| compound | space group | theory | result |
|---|---|---|---|
| Ba3SrO3 | Pm-3m | r2SCAN meta-GGA | density 5.58 g/cm³; energy above competing phases 135 meV/atom; cohesive energy 4.65 eV/atom; states at Fermi level 0.30 per eV per atom |
| TiGeNbTe$_{4}$ | #2 | r²SCAN+rVV10 | density 6.53 g/cm³; energy above competing phases 41 meV/atom; cohesive energy 4.27 eV/atom; states at Fermi level 0.17 per eV per atom |
| WTc$_{2}$O$_{7}$ | #119 | SCAN | density 6.43 g/cm³; states at Fermi level 0.60 per eV per atom |
| Fr$_{2}$NiFeO$_{4}$ | #11 | r²SCAN+U | density 6.81 g/cm³; energy above competing phases 38 meV/atom |